chlorine atom replacing aluminum at the Σ3 [1-10](112) symmetric tilt grain boundary in IrAl of CsCl type, 1 solute atom per 0.88 nm² | RPBE (remark: not checked against measurements) | segregation energy from a substitutional site in bulk IrAl (negative if bound) (most stable site) -0.77 eV